DFT results

## bare molybdenum(110), inhibitor layer of trichloro(propyl)silane (bound by Si(nPr)Cl3 → SiC3H7* + 3 Cl*), simulation cell cross-section 1.54 nm²
rev-vdW-DF2//r²SCAN+rVV10 results
remark: r2SCAN+rVV10 missed its lab check on layers' densities and losses; the first product reacted further
saturation coverage (until sites run out or further molecules gain over 2.1 eV less than the first): 2.0 molecules per nm²

## amorphous 1:1:2 indium-gallium-zinc oxide, O atom (bonded to 1 In and 3 Zn; 2.52 Å from the defect) at an O vacancy (charge 0; the missing O was bonded to 2 In and 2 Zn; nearest metals Zn at 1.7 Å, In at 1.8 Å, In at 2.5 Å, Zn at 2.6 Å and Zn at 3.5 Å)
LAK on r²SCAN geometries results
remark: such values missed their lab check; a learned potential made the glass
quadrupole coupling C_Q of ¹⁷O: 2.01 MHz

## (101̄4) facet of MgCl₂, reaction Mg(PEt3)2* + 2 Cl* → Mg vacancy + MgCl2(PEt3)2(g) at a top Mg atom (originally bonded to 5 Cl), 1.56 nm^2 surface supercell
RPBE//r²SCAN+rVV10 results
remark: not checked against measurements; a state may be metastable
desorption energy of the etch product: -0.25 eV

## adsorbate-free Si(100) with buckled Si-Si dimers in a p(2×2) arrangement, surface Si atom (bonded to 3 Si, and to Si of the adsorbate; 0.4 Å below the adsorbate-free surface's top heavy atom) beside intact adsorbed SiH2(NMe2)2, adsorption density 0.85 nm⁻²
r²SCAN+rVV10 results
remark: partly dissociated, with a bond stretched by over 18%
shortest bond length Si-Si: 2.32 Å
longest bond length Si-Si: 2.40 Å
bond length Si-Si (to the adsorbate): 2.38 Å

## water interstitial (H2O or 2 OH) in amorphous In-Ga-Zn oxide of atomic ratio In:Ga:Zn = 1:1:4, Fermi level at the conduction band minimum, against water vapour
HISS results
remark: a learned potential made the glass; not checked against measurements, and a related check on crystals missed; without dispersion
standard deviation over sites beside voids of the formation energy (charge 0, as two hydroxyls): 0.26 eV
standard deviation over sites beside voids of the formation energy (charge 0, as a whole molecule): 0.67 eV

## bare NiAl(110) surface, Al atom (bonded to 2 C and Cl, and to Ni of the surface) of intact adsorbed AlMe2Cl, adsorption density 1.08 nm⁻²
PBEsol ΔSCF on r²SCAN+rVV10 geometries results
remark: its lab check passed, but had no case like this; its calibration, in a metal, may not carry over
core-level Al 2p3/2 binding energy (from the Fermi level, calibrated to one measured line): 72.49 eV

## monoclinic HfO2 [P21/c], Ti on Hf's site next to interstitial H, in its lowest form at each charge
HSE06 results
remark: the pair may not be bound; not checked against measurements
transition level above valence band (0/-2): 4.39 eV
pressure coefficient of the transition level's height above the valence band (0/-2): 12 meV/GPa
pressure coefficient of the transition level's depth below the conduction band (0/-2): -12 meV/GPa

## amorphous 1:2:1 indium-gallium-zinc oxide, In atom (bonded to 5 O; 3.74 Å from the defect) at an O vacancy holding one H (charge -1; as H on metal; the missing O was bonded to 1 Ga and 3 Zn; nearest metals Zn at 1.7 Å, Zn at 1.8 Å, Zn at 2.3 Å, Ga at 2.8 Å and In at 3.5 Å)
HSE06 on r²SCAN geometries results
remark: such values missed their lab check, which had only other elements; a learned potential made the glass; metals trap two of the electrons, and in HSE06 such forms are almost never as stable as charge +1
quadrupole coupling C_Q of ¹¹⁵In: -160 MHz